Calculated properties

## Mg2Nb2Ti [I4/mmm], in the unit cell of Mg2Hf2Ti
optB88-vdW results
mean density of states in a window of roughly ±0.2 eV centred on EF: 1.421 states/eV per atom

## CoNi2CuAl4 [Pmmm]
r2SCAN meta-GGA results
room-temperature resistivity: 11.0 uOhm cm

## Sc3Ag2Zn3 [P-62m]
DFT (PBEsol) results
calculated Eg: 0.00 eV

## CuIn4AlS8 [P-42m]
HISS+SOC results
lowest q = 0 optical phonon frequency ν_opt (minus sign if imaginary): 55.17 cm⁻¹

## TiAlSi [Cmcm]
HSE12 results
calculated Eg: 0.00 eV

## α-MgH2
RPA@r2SCAN results
formation energy from the elements: -0.29 eV per atom
experiment: formation enthalpy = -75.3 kJ/mol (rutile)

## GeSn3O8 [Pmmm]
PET-OMAD-S (machine-learned potential) results
lowest q = 0 optical phonon frequency ν_opt (minus sign if imaginary): 48.72 cm⁻¹

## SiO2 [C2221], uniaxial strain ∥ [001]: +1.5%
r2SCAN meta-GGA results
distance from oxygen to the furthest atom in its first coordination sphere: 1.613 Å
⟨ε⊥⟩: 0.021 %